C4Si(10-11) in R-3m, #166, 4.8 Å thick film by PET-OMAD-S (machine-learned potential) => surface energy σ 1.81 J m-2
KNa2AuO2 in Pnnm, (001) surface, 4.0 Å film by MACE-MPA-0 (machine-learned potential) => surface energy σ 0.36 J m-2
ordered Zr0.5Ti0.5GeSi(110) in F222, #22, 4.3 Å thick film by PET-MAD-S 1.6 (machine-learned potential) => surface energy σ 1.13 J m-2
scheelite-type zirconium(IV) silicate(001), 10.6 Å thick film by DFT (PBE) => surface energy σ 0.87 J m-2
monoclinic HfO2 in P21/c, (010) surface, 7.8 Å film by DFT (PBE) (remark: doubtful: it includes the strain energy of another functional's geometry) => surface energy σ 2.52 J m-2
Si4TaTi(010) in Amm2, #38, 3.5 Å thick film by DFT (PBEsol) => surface energy σ 2.25 J m-2
S in Cmmm, (001) surface, 15.5 Å film by DFT (PBE) => surface energy σ 0.01 J m-2
CsCl-type CoTi(110), 10.5 Å thick film by DFT (PBEsol) (remark: doubtful: it includes the strain energy of another functional's geometry) => surface energy σ 1.98 J m-2
MnP-type IrSi in Pnma, (100) surface, 11.1 Å film by DFT (PBE) => surface energy σ 2.50 J m-2
Co2Cu in P2/m, (001) surface, 6.2 Å film by DFT (PBE) => surface energy σ 1.62 J m-2
Al2Cu in P-3m1, (11-20) surface, 5.7 Å film by PET-OMat-S (machine-learned potential) => surface energy σ 1.09 J m-2
lithium metaaluminate(001) in P4_12_12, #92, 9.4 Å thick film by revPBE+D3(BJ) (remark: doubtful: it includes the strain energy of another functional's geometry) => surface energy σ 2.22 J m-2
α-PbO2 in Pbcn, (100) surface, 10.1 Å film by r2SCAN meta-GGA => surface energy σ 1.29 J m-2
Ge2PtZr(100) in Pmn2_1, #31, 6.2 Å thick film by PW91 (remark: doubtful: it includes the strain energy of another functional's geometry) => surface energy σ 1.18 J m-2
SrSnS3 in Pnma, (010) surface, 3.9 Å film by PET-OMAD-S+D3(BJ) (machine-learned potential) => surface energy σ 0.57 J m-2
PdPtSi2(010) in Pmc2_1, #26, 12.2 Å thick film by PET-OMAD-S (machine-learned potential) => surface energy σ 2.12 J m-2
CdHgZnTe3 in Imm2, (100) surface, 6.7 Å film by DFT (PBEsol) => surface energy σ 0.28 J m-2
wurtzite gallium(III) antimonide(10-10), 7.5 Å thick film by DFT (PBEsol) => surface energy σ 0.47 J m-2
LiGaTe2 in R3m, (11-20) surface, 6.6 Å film by r2SCAN meta-GGA (remark: doubtful: it includes the strain energy of another functional's geometry) => surface energy σ 0.24 J m-2
WC-type niobium(III) nitride(11-20), 4.4 Å thick film by PET-OMat-S (machine-learned potential) => surface energy σ 2.65 J m-2
15R-zinc(II) sulfide(11-20), 5.8 Å thick film by DFT-LDA (remark: doubtful: it includes the strain energy of another functional's geometry) => surface energy σ 0.65 J m-2
AgAlCo(100) in I4mm, #107, 8.7 Å thick film by DFT (PBE) (remark: doubtful: it includes the strain energy of another functional's geometry) => surface energy σ 1.63 J m-2
In2NAs in R3m, (11-20) surface, 5.8 Å film by DFT (PBEsol) => surface energy σ 0.55 J m-2
ordered Hf0.5Ti0.5N(110) in P4/mmm, #123, 8.7 Å thick film by PET-OMAD-S (machine-learned potential) => surface energy σ 1.34 J m-2
Cu2Ni(100) in Immm, #71, 3.7 Å thick film by EAM (force field) => surface energy σ 1.86 J m-2
NRu2(11-20) in R-3m, #166, 6.8 Å thick film by PET-OMat-S (machine-learned potential) => surface energy σ 1.71 J m-2
ordered Ge0.5Si0.5O2(100) in P-42_1m, #113, 6.5 Å thick film by DFT (PBE) => surface energy σ 0.84 J m-2
hcp hafnium metal(0001), 12.6 Å thick film by DFT (PBEsol) (remark: doubtful: it includes the strain energy of another functional's geometry) => surface energy σ 1.87 J m-2
CuPt-ordered Ga0.5Al0.5As(11-20), 8.1 Å thick film by PET-OMat-S (machine-learned potential) => surface energy σ 0.63 J m-2
As2Ba2Cd(100) in Cmc2_1, #36, 6.8 Å thick film by r2SCAN meta-GGA (remark: doubtful: it includes the strain energy of another functional's geometry) => surface energy σ 0.82 J m-2
S phase (Al2CuMg), (001) facet, 3.5 Å thick film by DFT-LDA (remark: doubtful: it includes the strain energy of another functional's geometry) => surface energy σ 1.64 J m-2
Cu2O in Pn-3m, (111) surface, 9.8 Å film by r2SCAN meta-GGA (remark: doubtful: it includes the strain energy of another functional's geometry) => surface energy σ 0.95 J m-2